Calculated properties

α-Zr, neutral vacancy, 36-site supercell, all Δμ = 0 relative to the elemental phases
functional: TPSS
remark: doubtful: it includes the strain energy of another functional's geometry
defect formation energy: 2.45 eV
experimental value: Zr (β (bcc), Im-3m): vacancy formation energy 1.75 eV